crystal  system  functional  shortest bond from adsorbate Rh to surface Rh [angstrom]  nearest-neighbour C_ads–Rh_surf distance [angstrom]  longest Rh-C bond length in the adsorbate [angstrom]  intra-adsorbate C–C bond length [angstrom]  longest C-O bond length in the adsorbate [angstrom]
Rh(CH2CHCH2)(CO)2 adsorbed on Rh(111) precovered with 7.9 CO per nm²  1.01 nm² cell  rev-vdW-DF2  2.71  1.97  2.25  1.41  1.18